* Ge(110) with a monolayer of H (one on each outermost Ge atom), etch step (*Ge)(*GeH)2GeH + HBr(g) → (*Ge)(*GeH)2GeBr + H2(g) (HBr replacing H), in-plane cell area of 1.36 nm²: r2SCAN+rVV10 length of the newly formed Ge–Br bond in the product 2.36 Å